## melt-quenched amorphous InGaZnO4 (quench rate 270 K/ps), In atom (bonded to 6 O; 3.94 Å from the defect) at an O vacancy (charge +2; the missing O was bonded to 2 Ga and 1 Zn; nearest metals Ga at 2.1 Å, Ga at 2.7 Å, Zn at 2.7 Å, Ga at 3.4 Å and Zn at 3.9 Å)
r²SCAN results
remark: such values missed their lab check, which had only other elements; a learned potential made the glass
¹¹⁵In quadrupolar coupling constant C_Q: 244 MHz
EFG tensor asymmetry: 0.62